Ba$_{8}$Bi$_{4}$Zr$_{3}$O$_{24}$ (space group I4/mmm) by r²SCAN -> hole eff. mass (ab plane) 2.1 m₀, m*$_{h}$,∥c 5.8 m₀
FeRu$_{4}$Ga$_{3}$ (space group P4/mmm), 99Ru Mössbauer spectroscopy by r²SCAN -> ⟨δ⟩ relative to Ru metal -0.47 mm/s